DFT results

According to ωB97M-V//r2SCAN+rVV10, the reaction O-SiH(NMe2)2* + O3 → O-Si(NMe2)2(OOOH)* (oxidant's insertion; following O-H* + SiH(NMe2)3 → O-SiH(NMe2)2* + HNMe2; the grafted Si is bonded to one O of the surface) on low-cristobalite SiO2(101) with 4.9 single silanol groups per square nanometre (1.63 nm² surface cell) (remark: not checked against measurements; one determinant describes ozone poorly) has an activation barrier (from the adsorbed state) of 0.41 eV, a transition-state energy (relative to the separated reactants) of 0.26 eV and a reverse barrier of 4.31 eV.
At the RPBE//r2SCAN+rVV10 level, the etch step (*Si)2(*SiH)Si(OH) + HF(g) → (*Si)2(*SiH)SiF + H2O(g) (HF replacing OH) on Si(100)-(2×1), with one OH and one H on each dimer, and every OH on the same side of the row (1.18 nm² cell) (remark: r2SCAN+rVV10 missed its lab check on barriers) shows an activation barrier (from the adsorbed state) of 1.01 eV, a transition-state energy (relative to the separated reactants) of 0.57 eV and a reverse barrier (from the adsorbed products) of 0.98 eV.